a-GaZnO (Ga:Zn = 1:1), O atom (neighbours Ga at 1.87 Å (which has 4 O), Zn at 1.90 Å (3 O), Zn at 1.97 Å (4 O), Zn at 2.15 Å (4 O); 2.75 Å from the defect) at an O vacancy (charge +2; the missing O was bonded to 4 Zn; nearest metals Zn at 2.3 Å, Zn at 2.5 Å, Zn at 2.7 Å, Zn at 2.7 Å and Ga at 3.3 Å), 1 eV broadening, energy scale calibrated to ZnO's measured peak | r²SCAN with half a core hole (remark: such values missed their lab check; a learned potential made the glass) | peak energy of the O K-edge absorption (5th of 5 peaks) 543.9 eV
In-Ga-Zn oxide (amorphous, 10:1:1 metal atomic ratio), O atom (neighbours Zn at 1.90 Å (which has 5 O), In at 2.13 Å (5 O), In at 2.14 Å (6 O)), defect-free, quenched sample 5, 1 eV broadening, energy scale calibrated to ZnO's measured peak | LAK with a full core hole on r²SCAN geometries (remark: such values missed their lab check; a learned potential made the glass) | peak energy of the O K-edge absorption (5th of 5 peaks) 545.8 eV
amorphous In-Ga-Zn oxide (In:Ga:Zn = 1:1:2), O atom (neighbours Zn at 1.96 Å (which has 4 O), Zn at 2.04 Å (4 O), In at 2.15 Å (6 O), In at 2.15 Å (5 O)), defect-free, quenched sample 6, 1 eV broadening, energy scale calibrated to ZnO's measured peak | r²SCAN with half a core hole (remark: such values missed their lab check; a learned potential made the glass) | peak energy of the O K-edge absorption (5th of 5 peaks) 545.2 eV
amorphous In-Ga oxide (In:Ga = 1:5), O atom (neighbours Ga at 1.79 Å (which has 4 O), In at 2.00 Å (4 O); 2.5 Å from the defect) at an O vacancy (charge +2; the missing O was bonded to 4 Ga; nearest metals Ga at 2.2 Å, Ga at 2.3 Å, Ga at 3.1 Å, Ga at 3.1 Å and Ga at 3.1 Å), 1 eV broadening, energy scale calibrated to ZnO's measured peak | r²SCAN with half a core hole (remark: such values missed their lab check; a learned potential made the glass; includes a lasting rearrangement of the glass) | peak energy of the O K-edge absorption (5th of 5 peaks) 545.5 eV
a-InGaZnO4 (cooling rate 3 K/ps), O atom (neighbours Zn at 2.02 Å (which has 4 O), In at 2.07 Å (6 O), Zn at 2.10 Å (5 O), In at 2.12 Å (5 O)), defect-free, quenched sample 6, 1 eV broadening, energy scale calibrated to ZnO's measured peak | r²SCAN with a full core hole (remark: such values missed their lab check; a learned potential made the glass) | peak energy of the O K-edge absorption (5th of 5 peaks) 544.3 eV
amorphous In-Ga-Zn oxide (In:Ga:Zn = 2:1:3), O atom (neighbours Zn at 1.90 Å (which has 4 O), In at 2.08 Å (5 O), In at 2.15 Å (6 O), In at 2.28 Å (6 O)), defect-free, quenched sample 3, 1 eV broadening, energy scale calibrated to ZnO's measured peak | r²SCAN with half a core hole (remark: such values missed their lab check; a learned potential made the glass) | peak energy of the O K-edge absorption (5th of 5 peaks) 545.8 eV
a-GaZnO (Ga:Zn = 1:5), O atom (neighbours Ga at 1.77 Å (which has 3 O), Zn at 1.96 Å (4 O), Zn at 2.02 Å (4 O); 1.86 Å from the defect) at an O vacancy (charge +2; the missing O was bonded to 1 Ga and 2 Zn; nearest metals Zn at 2.0 Å, Ga at 2.0 Å, Zn at 2.5 Å, Zn at 3.2 Å and Ga at 3.2 Å), 1 eV broadening, energy scale calibrated to ZnO's measured peak | r²SCAN with a full core hole (remark: such values missed their lab check; a learned potential made the glass) | peak energy of the O K-edge absorption (5th of 5 peaks) 546.2 eV
a-InGaO (In:Ga = 1:2), O atom (neighbours In at 1.99 Å (which has 4 O), In at 2.02 Å (5 O), Ga at 2.05 Å (5 O); 2.85 Å from the defect) at an O vacancy (charge +2; the missing O was bonded to 1 In and 2 Ga; nearest metals Ga at 2.4 Å, In at 2.5 Å, Ga at 2.5 Å, In at 3.1 Å and Ga at 3.6 Å), 1 eV broadening, energy scale calibrated to ZnO's measured peak | r²SCAN with a full core hole (remark: such values missed their lab check; a learned potential made the glass; includes a lasting rearrangement of the glass) | peak energy of the O K-edge absorption (5th of 5 peaks) 543.3 eV
a-GaZnO (Ga:Zn = 5:1), O atom (neighbours Ga at 1.82 Å (which has 4 O), Zn at 1.91 Å (4 O), Ga at 1.92 Å (5 O)), defect-free, quenched sample 4, 1 eV broadening, energy scale calibrated to ZnO's measured peak | r²SCAN with half a core hole (remark: such values missed their lab check; a learned potential made the glass) | peak energy of the O K-edge absorption (5th of 5 peaks) 545.9 eV